First-principles data

amorphous SiO2 with 4.1 OH per nm², reaction O-[C3H9Si]* + HfCp2Me2 → O-Hf(C5H5)2Me* + [C3H9Si]Me (HfCp2Me2 = bis(cyclopentadienyl)dimethylhafnium) at a full inhibitor layer of (dimethylamino)trimethylsilane (bound by SiMe3(NMe2) + H* → SiC3H9* + C2H7N; 2.8 per nm²), less one molecule per cell,, 1.45 nm² cell, gas at 10 Pa / transition-state theory on r2SCAN+rVV10 (remark: not checked against measurements; an unconfirmed saddle; one patch of a glass that a learned potential made; the separated products may be too high; the slab has a lower form; with estimated vibrations) / common logarithm of the net per-site reaction rate in s⁻¹ at 150 °C, competition from other reactions ignored -18.6 / common logarithm of the net per-site reaction rate in s⁻¹ at 250 °C, competition from other reactions ignored -15.5 / common logarithm of the net per-site reaction rate in s⁻¹ at 350 °C, competition from other reactions ignored -13.4